DFT results

tetragonal Cu2AuBiSe4 (I-42m, tetragonal) / PBEsol (remark: doubtful: the cell and its end members may not have kept one structure) / Cu3BiSe4–Au3BiSe4 mixing energy (I-42m endmembers as reference): 6.943 meV atom⁻¹
CuAu2BiSe4 (I-42m) / PBEsol (remark: doubtful: the cell and its end members may not have kept one structure) / Cu3BiSe4–Au3BiSe4 mixing energy (I-42m endmembers as reference): 1.033 meV atom⁻¹